With DFT (r2SCAN), we obtain for Cl4F2K2Si in C2/m (remark: doubtful: two programs disagree under PBEsol) a length of lattice vector c of 6.811 Å. Calculations on BSe in R-3m with r2SCAN+D3(BJ) (remark: doubtful: the cell may not be fully relaxed) yield a length of lattice vector c of 21.09 Å and a density ρ of 4.632 g/cm³. With DFT (r2SCAN), we obtain for Ag3Al2Cd3 in P-62m (remark: doubtful: two programs disagree under PBEsol) a length of lattice vector c of 2.891 Å. With hybrid DFT (HSE06), we obtain for Br4Cs4FrH in I4/m (uniaxially strained by -1.5% along [100]) a length of lattice vector c of 7.268 Å, a density ρ of 3.790 g/cm³, a mean nearest-neighbor separation of 3.487 Å, a distance from cesium to the closest atom in its first coordination shell of 3.368 Å, a maximum first-shell bond length around cesium of 3.781 Å and a mean lateral strain ε_lat of 0.286 %. Calculations on LuOPZn in R-3m (uniaxially strained by -0.8% along [1-100]) with DFT (r2SCAN) yield a length of lattice vector c of 29.90 Å, a density ρ of 7.611 g/cm³, a mean nearest-neighbor separation of 2.268 Å, a distance from phosphorus to the closest atom in its first coordination shell of 2.336 Å, a maximum first-shell bond length around phosphorus of 2.549 Å and a mean lateral strain ε_lat of 0.213 %. With HSE06+D3, we obtain for SeOF2 in P21/m a length of lattice vector c of 4.509 Å, a density ρ of 3.227 g/cm³, a mean nearest-neighbor separation of 1.667 Å, an angle β between the conventional lattice vectors a and c of 107.8 °, a distance from fluorine to the closest atom in its first coordination shell of 1.755 Å and a maximum first-shell bond length around fluorine of 1.755 Å. With DFT (r2SCAN), we obtain for tetrataenite (FeNi) (uniaxially strained by -1.5% along [100]) a length of lattice vector c of 3.555 Å, a density ρ of 8.575 g/cm³, a mean nearest-neighbor separation of 2.479 Å, a distance from iron to the closest atom in its first coordination shell of 2.479 Å and a maximum first-shell bond length around iron of 2.517 Å. In the lab, unstrained FeNi (tetrataenite, P4/mmm) shows a = 2.533, c = 3.582 Å (X-ray diffraction) and a density of 8.28 g/cm³. Calculations on ordered Mg0.2Hg0.8S in R3m with DFT (r2SCAN) (remark: doubtful: two programs disagree under PBEsol) yield a length of lattice vector c of 50.76 Å. With hybrid DFT (HSE06), we obtain for YSc3In2N6 in P3m1 (+1.5% biaxial strain in the (10-10) plane) a length of lattice vector c of 16.11 Å, a density ρ of 5.956 g/cm³, a mean nearest-neighbor separation of 2.283 Å, a distance from yttrium to the closest atom in its first coordination shell of 2.355 Å, a maximum first-shell bond length around yttrium of 2.392 Å and a strain along the (10-10) plane normal of -0.798 %. Calculations on Mo2O6TiV in R3 (ε_biax = +3.6% in the (0001) plane) with DFT (r2SCAN) (remark: doubtful: the cells may be in different spin or electronic states, so their differences needn't come from the stated change) yield a length of lattice vector c of 13.92 Å and a density ρ of 5.902 g/cm³. Calculations on NiAs-type CuSn (ε_biax = +2.4% in the (10-10) plane) with DFT (r2SCAN) yield a length of lattice vector c of 5.133 Å, a density ρ of 7.957 g/cm³, a mean nearest-neighbor separation of 2.636 Å, a distance from tin to the closest atom in its first coordination shell of 2.706 Å, a maximum first-shell bond length around tin of 2.716 Å and a strain along the (10-10) plane normal of -2.432 %. Experimentally, unstrained CuSn (NiAs type, P63/mmc) has a = 4.198, c = 5.096 Å (298 K). With DFT (r2SCAN), we obtain for CsKHgF6 in P3m1 (remark: doubtful: two programs disagree under PBEsol) a length of lattice vector c of 4.897 Å and an average of the 12 shortest interatomic distances from the K site of 3.029 Å.